Calculated properties

When MgZn2WO6 (R3) is calculated with r²SCAN, the c_V(298 K) is 0.438 J g⁻¹ K⁻¹.
When spinel CdCr2Se4 (Fd-3m) (at 300 K) is calculated with r²SCAN, the phonon thermal conductivity (κ_ph) is 8.3 W/m-K, the isotope-pure lattice thermal conductivity (LTC) is 8.5 W/m-K, the lattice thermal conductivity of a polycrystal with 100 nm grains is 3.8 W/m-K, the lattice contribution to the thermal diffusivity is 4.8 mm²/s, the ρc_v is 1.72 MJ/(m³ K) and the heat-capacity-weighted mean anharmonic linewidth relative to frequency (%) is 0.80. In the lab, it shows a thermal conductivity of 3 W/(m K) (spinel, polycrystal, 298 K, hot-pressed, over 90% dense, comparison method).